Calculated properties

rutile SnO2, substitutional indium impurity at the tin site adjacent to a substitutional indium impurity at the tin site, charge +1, spin 3/2, about C1 symmetry, nucleus: O with 2 Sn at 2.16 to 2.18 Å and 1 In at 2.30 Å, 3.37 Å from the atom with the most spin by DD-PBE0 on HSE06 geometries (remark: a lower, rearranged state exists; a state with opposed spins is lower; the ground state is unsure) -> isotropic ¹⁷O hyperfine coupling a -16.9 MHz, axial ¹⁷O hyperfine coupling b (A∥ = a + 2b) -43.9 MHz, quadrupole coupling eQVzz/h of ¹⁷O -13.6 MHz, net spin on the atom (in its Voronoi cell) 0.900 electrons
amorphous In-Ga-Zn oxide (In:Ga:Zn = 4:2:3), O atom (bonded to 2 Ga and 1 Zn; 2.80 Å from the defect) at interstitial H (charge -1; as H on metal; nearest metals Zn at 1.6 Å, In at 2.0 Å, Zn at 2.7 Å, Zn at 2.8 Å and Zn at 3.1 Å) by HSE06 on r²SCAN geometries (remark: such values missed their lab check; a learned potential made the glass; usually not the lowest form at this charge; includes a lasting rearrangement of the glass) -> quadrupole coupling C_Q of ¹⁷O 5.52 MHz
Ir(hfac)(CO)2/O3/H2 thermal ALD process for Ir on Ir(100), doses: 10 Pa for 2 s then 100 Pa for 10 s then 100 Pa for 10 s, with 5 s purges, hfac: hexafluoroacetylacetonate by a mean-field microkinetic model on rev-vdW-DF2 (worse than guessing on published processes) (remark: this model missed its lab check; the model has no sink for the precursor's carbon, so any that stays limits growth; self-limited growth) -> net Ir growth per cycle (100 °C) 1.0 atoms/nm², net Ir growth per cycle (300 °C) 2.1 atoms/nm²
GaF3(01-12) with a single GaF3 unit added, reaction Ga* + F* + HNMe2(g) → Ga(NMe2)* + HF(g) at the added Ga atom (originally bonded to 6 F), 2.01 nm² surface cell by rev-vdW-DF2//r²SCAN+rVV10 (remark: not checked against measurements; a state may be metastable) -> reaction energy of the ligand's uptake -0.44 eV
orthorhombic perovskite ZrPbO3 (Pbam), manganese interstitial, using elemental reference phases for the atomic chemical potentials by r²SCAN with HSE06 band edges (remark: a lower state may be missing; not checked against measurements) -> formation energy with Fermi level in mid gap -0.80 eV, most stable charge with Fermi level in mid gap 3 e
reaction MoBr4* + Si* → MoBr3* + SiBr* on Si-terminated tetragonal MoSi2(112) precovered with 16.9 Si per nm², surface cell area 1.24 nm² by RPBE//rev-vdW-DF2 (remark: the layer has a lower arrangement that the search missed; the surface itself rearranges; the layer rearranges into a lower form than its reference; the clean surface's value is doubtful) -> energy of the transition state less that on the clean surface, both relative to the gas -0.55 eV
surface reaction SiH3Cl* → SiH3* + Cl* on CoSi (100), Co/Si-terminated, carrying 8.5 Cl per nm² beforehand, surface cell area 1.17 nm² by optB88-vdW//rev-vdW-DF2 (remark: the same calculation in rev-vdW-DF2 missed its lab check on clean surfaces' barriers; the saddle has no imaginary mode on a rigid slab; the layer rearranges into a higher form than its reference, and a lower one may exist; it binds differently on the clean surface) -> energy of the transition state less that on the clean surface, both relative to the gas 4.42 eV
an O vacancy with added 2 H near the interface of Al2O3 on GaN(0001), 1.1 Å into the amorphous Al2O3 from interface 1, the Ga face, (0001), of GaN against Al2O3 by HSE06 (remark: one site in one model; includes a wider rearrangement of the stack; a lower structure may be missing; not checked against measurements) -> passivation reaction energy (negative if exothermic) exchanging atoms with H2 molecules (Fermi level at mid-gap of GaN) -0.40 eV
alpha-Al2O3 (R-3c), substitutional lithium impurity at the aluminum site, charge -1, spin 1/2, about C1 symmetry, nucleus: Al with 6 O at 1.83 to 1.97 Å, 1.87 Å from the atom with the most spin by DD-PBE0 on HSE06 geometries -> quadrupole coupling eQVzz/h of ²⁷Al -2.37 MHz, net spin on the atom (in its Voronoi cell) -0.008 electrons
O vacancy near the interface of amorphous HfO2 on monolayer WS2, 3.2 Å into the amorphous HfO2 from interface 1, total charge 0, reaction: among the atoms of the O vacancy + H2, a step that breaks Hf-H and forms Hf-H by HISS (remark: one path at one site in one model; not checked against measurements) -> energy of the final state relative to the neutral site alone and H2 in the gas -1.73 eV
bare InP(110), etch step *PH + HF(g) → F (on 1 In) + *PH-H (HF splitting its H-F bond; once the site has reacted with 1 HF), 1.47 nm² cell by r²SCAN+rVV10 (remark: the saddle covers only a later part of the step; charges from the smooth valence density) -> Bader charge of the reacting In atom at the transition state 1.28 e, Bader charge of the reacting P atom at the transition state -0.07 e, Bader charge of the reacting F atom at the transition state -0.72 e, Bader charge of the reacting H atom at the transition state 0.36 e
AlN(0001) with H covering the rest of the surface, reaction N2H4(g) + C2H5* → N2H3* + C2H6(g) (exchange with a surface group; the molecule's H atom bonds to the surface group's C atom, and the rest of the molecule stays on the surface) at a surface Al atom, H on three top atoms in four, a neighbouring Al bears H, 1.00 nm² cell by transition-state theory on rev-vdW-DF2//r²SCAN+rVV10 (remark: not checked against measurements; the surface rearranged as it relaxed) -> log10 of the rate of crossing the barrier in s⁻¹ (from the gas at 1 Torr, per free site, 1100 °C) 4.7, log10 of the rate of crossing the barrier in s⁻¹ (from the gas at 1 Torr, per free site, 1350 °C) 4.3, log10 of the rate of crossing the barrier in s⁻¹ (from the gas at 1 Torr, per free site, 1600 °C) 4.0, log10 of the rate constant of crossing the barrier in s⁻¹ (from the adsorbed state, 1100 °C) 7.7, log10 of the rate constant of crossing the barrier in s⁻¹ (from the adsorbed state, 1350 °C) 8.5, log10 of the rate constant of crossing the barrier in s⁻¹ (from the adsorbed state, 1600 °C) 9.0
a regular Ga-O bond near the interface of Al2O3 on In0.5Ga0.5As(110), 0.0 Å into the amorphous Al2O3 from interface 1, the upper (110) face of In0.5Ga0.5As against Al2O3, total charge 0, reaction: Ga-O + H2 → Ga-H + H-O by r²SCAN + harmonic transition-state theory (remark: one path at one site in one model; only H's modes are counted; no tunnelling; not checked against measurements) -> kinetic isotope effect on the forward rate, hydrogen over deuterium (at 125 °C) 1.8, kinetic isotope effect on the forward rate, hydrogen over deuterium (at 400 °C) 1.9, kinetic isotope effect on the reverse rate, hydrogen over deuterium (at 125 °C) 3.3, kinetic isotope effect on the reverse rate, hydrogen over deuterium (at 400 °C) 2.2
Sc at the bcc Mo Σ19 (116)[1-10] symmetric tilt boundary, one impurity atom per 0.61 nm² by RPBE (remark: only its sign in r2SCAN was checked against measurements) -> Rice-Wang change in the work of separation per solute atom (negative if embrittling) (solute at its most stable site on either fracture surface) -0.33 eV
otherwise clean Si0.75Ge0.25(001)-2×1, band of the Si-Cl stretch of Cl bonded to Si (one mode per cell) at the reacting site before the step Cl* + H* → HCl(g) (at neighbouring atoms of two dimers in one row (Si-Cl and Si-H)), cell area 2.4 nm² by rev-vdW-DF2 -> harmonic wavenumber 478 cm-1
4H-SiC (P6_3mc), substitutional fluorine impurity at the carbon site adjacent to a substitutional titanium impurity at the silicon site, 4H polytype, charge -1, on the C site with 4 Si at 1.89 Å and the Si site with 4 C at 1.89 to 1.90 Å, atom: Ti with 3 C at 2.00 to 2.13 Å and 1 F at 2.04 Å, part of the defect by r²SCAN ΔSCF (remark: such values missed their lab check, which had only other elements; less sure, as charge may have moved towards the hole) -> core-level Ti 2p binding-energy shift (relative to Ti on Si's site at charge 0) -1.10 eV, final-state (screening) part of the Ti 2p shift (relative to Ti on Si's site at charge 0) -0.49 eV
Pca2_1 ZrO2:Sc with 6.25% Sc on the cation sublattice and 1.56% compensating plus 3.12% uncompensated V_O on the O sublattice, 0 GPa, one Zr30Sc2O61 quasirandom supercell, spatially uniform +P to −P switching, tetragonal pathway by r²SCAN+rVV10 -> mean travel of the anions relative to the cations 0.551 Å, effective charge of an anion over its travel -1.97 e
the gas-phase dissociative ionization e⁻ + Se(NH2)(NHtBu) → Se(NH2)⁺ + NHtBu + 2 e⁻ by ωB97M-V//ωB97X-D3(BJ) (remark: not checked against measurements; spin-contaminated) -> thermochemical threshold energy at 0 K 10.69 eV
Pd2Si (P-62m), free-standing wire, 0.87 nm across and running along [2-1-10],, 27-atom Pd18Si9 repeat unit by PBEsol on rescaled r²SCAN geometries (remark: partly reconstructed from the ideal cut) -> density of states at the Fermi level 0.275 states/(eV atom)
hydroxylated (0001) surface of wurtzite ZnO with 5.6 bridging OH groups per nm², surface Zn atom (bonded to 3 O, and to O of the adsorbate; 1.4 Å below the adsorbate-free surface's top heavy atom) beside the adsorbed product of the step O-InEt2* + H2O → O-InEt(OH)* + C2H6 (earlier: InEt3 binds at O-H and loses Et as C2H6), 0.92 nm⁻² coverage by r²SCAN+rVV10 (remark: the slab has an unscreened polarization field; the product may have lower forms) -> shortest bond length Zn-O 1.93 Å, longest bond length Zn-O 1.98 Å, bond length Zn-O (to the adsorbate) 2.00 Å
Ge dangling bond (backed by two Ge and one Si) with added SH near the interface of SiO2 on relaxed Si0.25Ge0.75(001), z = 0.5 Å into Si0.25Ge0.75, with z = 0 at interface 2 by TASK (remark: one site in one model; one charge is only metastable; a lower structure may be missing; the passivant also bonds to other atoms; its depth differs with its charge; the same calculation in HSE06 missed its lab check) -> transition level above valence band of Si0.25Ge0.75 (+2/0) -1.15 eV
m-HfO2, substitutional strontium impurity at the hafnium site adjacent to a substitutional tungsten impurity at the hafnium site, charge +1, spin 1/2, about C1 symmetry, nucleus: O with 1 O at 2.07 Å and 4 Hf at 2.21 to 2.49 Å, 2.07 Å from the atom with the most spin by HSE06 (remark: this charge is never the stable one) -> isotropic ¹⁷O hyperfine coupling a -81.0 MHz, axial ¹⁷O hyperfine coupling b (A∥ = a + 2b) -72.3 MHz, quadrupole coupling eQVzz/h of ¹⁷O -6.55 MHz, field-gradient asymmetry η 0.06, net spin on the atom (in its Voronoi cell) 0.441 electrons, net s spin on the atom (in its PAW sphere) 0.013 electrons
aqueous [Au(C2H2N3)2]⁻, linear, singlet, ligand bound by 2 ring N; ligand, in any protonation state: 1,2,4-triazole by ωB97M-V/SMD//B3LYP-D4 with no outer waters -> HOMO energy -9.151 eV, LUMO energy (may be a diffuse state) 1.335 eV, continuum solvation energy -212.4 kJ/mol, dipole moment (about the center of mass) 1.69 D
amorphous Ga-Zn oxide (Ga:Zn = 1:5), O atom (bonded to 5 Zn; 3.15 Å from the defect) at an O vacancy with one H 2.1 Å away (charge -1; as H on metal; the missing O was bonded to 1 Ga and 2 Zn; the metals nearest to the vacant site are Ga at 1.4 Å, Zn at 1.7 Å, Zn at 1.7 Å, Zn at 2.9 Å and Ga at 3.2 Å) by r²SCAN (remark: not checked against measurements; a learned potential made the glass; metals trap two of the electrons, and in HSE06 such forms are almost never as stable as charge +1; without the cell's charged background, about 0.2 eV higher per unit of positive charge; with the core hole its sign may differ) -> initial-state O 1s binding-energy shift (relative to its element's mean in the defect-free film) -0.36 eV, initial-state O 1s binding-energy shift (relative to the same atom without the defect) -0.04 eV
amorphous SiO2 with 1.4 free OH per nm², one impact of a neutral 25 eV Ne atom, incident along the normal, aimed at a point 0.1 Å from the highest Si atom, on a line that passes 1.28 Å from O at the top and 1.96 Å from H 0.1 Å above the top, slab at 0 K, depths below the host's highest atom, negative above it by r²SCAN molecular dynamics (remark: the total energy wasn't well conserved; one trajectory, not a mean; a learned potential made the glass) -> kinetic energy of the slab (at 0.8 fs) 0.00 eV, kinetic energy of the slab (at 5.1 fs) 0.00 eV, kinetic energy of the slab (at 9.3 fs) 0.08 eV, kinetic energy of the slab (at 14 fs) 1.68 eV, kinetic energy of the slab (at 18.7 fs) 6.23 eV, kinetic energy of the slab (at 21.2 fs) 9.46 eV
amorphous In-Ga-Zn oxide (In:Ga:Zn = 3:2:1), O atom (bonded to 2 In and 1 Ga; 2.84 Å from the defect) at an O vacancy holding two H (charge +2; as one H on metal and a hydroxyl; the missing O was bonded to 2 In and 2 Ga; nearest metals Ga at 1.7 Å, In at 2.3 Å, In at 2.4 Å, Ga at 2.6 Å and In at 3.5 Å) by r²SCAN (remark: such values missed their lab check; a learned potential made the glass) -> quadrupole coupling C_Q of ¹⁷O 5.81 MHz, field-gradient asymmetry η 0.64
a-Al2La, prepared by melt quenching, static atoms by LDA + Kubo-Greenwood on PBEsol geometries (remark: the same calculation in r2SCAN missed its lab check on glasses; a learned potential made the glass) -> residual resistivity 160 μΩ cm
tetragonal (P42/nmc) HfO2 with Sr on 6.25% of the cation sites and Nb on 12.5% of the cation sites, stress-free, one quasi-random Hf26Nb4Sr2O64 cell by r²SCAN (remark: the same calculation in r2SCAN+rVV10 missed its lab check; the tetragonal cell is distorted, and is tetragonal only on average; linear only in small fields; functionals disagree widely) -> mean static permittivity (at fixed strain) 39.4, lowest principal static permittivity (at fixed strain) 19.0, middle principal static permittivity (at fixed strain) 44.4, highest principal static permittivity (at fixed strain) 54.9
polar o-HfO2 with 6.25% of the cations replaced by Tb and 1.56% of the O sites left vacant as compensation, at zero stress, single quasirandom Hf30Tb2O63 supercell without domain walls, tensor axes: 1 long axis, 3 along P (P = 0 in fluorite) by PBEsol (remark: not checked against measurements) -> piezoelectric constant e33 -1.31 C/m², piezoelectric constant e31 -1.34 C/m², piezoelectric constant e32 -1.37 C/m², piezoelectric constant e15 -0.20 C/m², piezoelectric constant e24 0.65 C/m²
bare Pnma-NiSi(010) (shortest cell edge along b), surface Si atom (bonded to 4 Ni and Si, and to Ta of the adsorbate; 0.1 Å above the adsorbate-free surface's top heavy atom) beside reacted TaF5 (split into F4Ta (on Si) and F (on Si)), 0.89 nm⁻² coverage by r²SCAN+rVV10 (remark: the thin slab distorts; the surface is metastable, as it has a lower form; other products may be lower) -> shortest bond length Si-Ni 2.25 Å, longest bond length Si-Ni 2.42 Å, bond length Si-Si 2.50 Å, bond length Si-Ta (to the adsorbate) 2.52 Å
gas-phase reaction Nb(CH3)3Cl2 + HCOOH → Nb(HCOO)(CH3)2Cl2 + CH4 by PW6B95-D3(BJ)//ωB97X-D3(BJ) (remark: the same calculation in ωB97M-V missed its lab check on activation energies) -> activation enthalpy at 298 K (from separated reactants, singlet path) 11.4 kJ/mol
heavily doped InGaZnO4 (R3m) in which 1.4×10²¹ selenium atoms per cm³ replace 11.1% of the gallium atoms, periodically doped crystal, Ga and Zn segregated by layer, neutral dopants in a C_s configuration, cell held at the pristine r2SCAN size and shape, no spin-orbit interaction by r²SCAN (remark: not checked against measurements; another form is close in energy, and other methods may prefer it) -> theoretical mean energy of the minority-spin Se p level in the gap (above the valence band edge) 2.04 eV, theoretical bottom of the minority-spin Se p level in the gap (above the valence band edge) 1.98 eV, theoretical top of the minority-spin Se p level in the gap (above the valence band edge) 2.07 eV, filling of the minority-spin Se p level in the gap 0.0 %, share on Se of the minority-spin Se p level in the gap 50 %